Task: estimate the r2SCANh result for monoclinic Al2Si2TeSe [P2/m] (remark: doubtful: it includes the strain energy of another functional's geometry).
Answer: formation energy referenced to the R-3m phases of AlSiTe and AlSiSe 0.322 meV atom⁻¹